{"formula": "Fr2CsK3Br6", "sg": "C2/m", "xc": "DD-RSH-CAM+SOC", "calculated band gap [eV]": 7.07}